Calculated properties

ordered InP$_{0.25}$As$_{0.75}$ (space group P-43m) was studied in DFT (PBEsol), where its V/N equals 27.5 Å^3/atom.